Computed values

- BaTe4Tm2 (Pnma): HSE (remark: 4f levels left out) calculated smallest valence-to-conduction band separation at the same k-point 1.41 eV, calculated fundamental gap including spin–orbit effects 1.17 eV